Formula  Symmetry  Theory  Net magnetic moment [μB/atom]
barium niobium iron sulfide Ba3NbFe2S9  P-3m1, No. 164  LDA  0.47